| formula | system | method | out-of-plane distance from the center plane of the sheet [angstrom] | net Bader charge of Fe [e] | site-projected moment of Fe (Hirshfeld scheme) [μB] | total magnetisation [μB] | minimum Fe–N distance [angstrom] | ΔE_def(sheet) [eV] |
|---|---|---|---|---|---|---|---|---|
| single Fe atom on freestanding monolayer h-BN with one B vacancy | at the top of the penetration barrier | r2SCAN+rVV10 | 0.06 | 1.51 | 3.90 | 5 | 1.79 | 0.84 |